rev-vdW-DF2 predicts that the decomposition of surface-bound MoI₄ to surface-bound MoI₃ and I on Mo(110) with 14.3 coadsorbed Zn atoms per nm² (surface cell area 1.12 nm²) (remark: this method missed its lab check on clean surfaces' barriers) has an activation energy from the adsorbed reactant of 0.36 eV and an energy of the activated complex relative to the reactant in the gas phase of -2.54 eV. optB88-vdW//rev-vdW-DF2 gives the reaction Ru(Me-amd)2(CO)2* → Ru(Me-amd)(CO)2* + Me-amd* on Ru(0001) precovered with 12.6 Si per nm² (1.59 nm² cell, Me-amd: N,N'-dimethylacetamidinate) (remark: the same calculation in rev-vdW-DF2 missed its lab check on clean surfaces' barriers; the surface itself rearranges; an adsorbed state may be short-lived; the layer has a lower arrangement that the search missed; the search may have missed a lower arrangement of the layer; the path may rise further; only an estimate, as no saddle converged) an activation energy from the adsorbed reactant of 0.01 eV. rev-vdW-DF2 gives the reaction Ru(dmbd)(CO)* → Ru(dmbd)* + CO* on Al/Ru-terminated RuAl(110) (dmbd: 2,3-dimethylbutadiene) (remark: this method missed its lab check) an activation energy from the adsorbed reactant of 0.34 eV. optB88-vdW//rev-vdW-DF2 gives the reaction CH3* → CH2* + H* on Al-terminated NiAl(100) (remark: the same calculation in rev-vdW-DF2 missed its lab check) an activation energy from the adsorbed reactant of 1.34 eV. optB88-vdW//rev-vdW-DF2 gives the reaction Al(iPr-amd)I2* → Al(iPr-amd)I* + I* on Al/Cu-terminated θ-CuAl2(101) (iPr-amd: N,N'-diisopropylacetamidinate) (remark: the same calculation in rev-vdW-DF2 missed its lab check) an activation energy from the adsorbed reactant of 0.07 eV and an energy of the activated complex relative to the reactant in the gas phase of -1.38 eV. optB88-vdW//rev-vdW-DF2 gives the dissociation of adsorbed HI into adsorbed H and I on Rh(111) with 3.0 preadsorbed PF₃ per nm² (surface cell area 1.01 nm²) (remark: the same calculation in rev-vdW-DF2 missed its lab check on clean surfaces' barriers; the saddle is mainly another motion than the bond's breaking) an activation energy from the adsorbed reactant of 0.01 eV and a transition-state energy relative to the separately adsorbed products of 1.81 eV. optB88-vdW//rev-vdW-DF2 gives SiFI₂* → SiI₂* + F* on Co/Si-terminated CoSi₂(110) (remark: the same calculation in rev-vdW-DF2 missed its lab check) an activation energy from the adsorbed reactant of 0.80 eV. optB88-vdW//rev-vdW-DF2 predicts that the reaction Al(iPr-amd)Cl* → Al(iPr-amd)* + Cl* on Al-terminated Ni2Al3(10-11) (iPr-amd: N,N'-diisopropylacetamidinate) (remark: the same calculation in rev-vdW-DF2 missed its lab check) has an activation energy from the adsorbed reactant of 1.09 eV. RPBE//rev-vdW-DF2 gives the reaction Ir(CH2CHCHCH2)(Cp)* → Ir(Cp)* + CH2CHCHCH2* on Ir(111) precovered with 7.4 O per nm² (1.61 nm² cell) (remark: DFT didn't follow the whole path; the reactant is unbound in this method, so this means little) an activation energy from the adsorbed reactant of 0.99 eV. RPBE//rev-vdW-DF2 gives the reaction TiCpCl3* → TiCpCl2* + Cl* on Si-terminated C54-TiSi2(111) precovered with 3.7 N(CH3)2 per nm² (surface cell area 1.36 nm²) (remark: the layer rearranges into a higher form than its reference, and a lower one may exist; the reactant is unbound in this method, so this means little) an activation energy from the adsorbed reactant of 1.41 eV.